{"compound": "β-Zn2V2O7", "system": "+3% (010) biaxial strain", "method": "PBEsol", "remark": "doubtful", "directionally averaged hole effective mass (harmonic mean) [m0]": 2.582}
{"compound": "cadmium tin oxide (CdSnO2)", "space_group": "P4/nmm", "method": "rev-vdW-DF2", "directionally averaged hole effective mass (harmonic mean) [m0]": 0.784}
{"compound": "Zr2Sn3S5Se5", "space_group": "P3m1", "method": "rev-vdW-DF2", "directionally averaged hole effective mass (harmonic mean) [m0]": 0.333}
{"compound": "lead aluminum zirconium oxide (PbAl2ZrO6)", "space_group": "P4/mmm", "system": "in the unit cell of BaAl2ZrO6", "method": "PBE", "directionally averaged hole effective mass (harmonic mean) [m0]": 2.191}
{"compound": "MgBeZn2S4", "space_group": "R3m", "method": "PBEsol", "directionally averaged hole effective mass (harmonic mean) [m0]": 0.518, "isotropic shear modulus μ (Hill approximation) [GPa]": 30.35, "E_VRH [GPa]": 80.26, "c11 [GPa]": 121.0, "c12 [GPa]": 52.63}
{"compound": "Li6CaCl8", "space_group": "Fm-3m", "method": "LDA", "directionally averaged hole effective mass (harmonic mean) [m0]": 1.057}
{"compound": "potassium lutetium hafnium oxide (KLuHf2O6)", "space_group": "Amm2", "system": "under an applied pressure of 15 GPa", "method": "rSCAN", "directionally averaged hole effective mass (harmonic mean) [m0]": 1.551}
{"compound": "GeBi4Te7", "space_group": "P-3m1", "system": "sheared by +4.5% between the [11-20] and [1-100] axes", "method": "LDA", "remark": "doubtful: the gap is so narrow that the bands may be inverted", "directionally averaged hole effective mass (harmonic mean) [m0]": 0.078}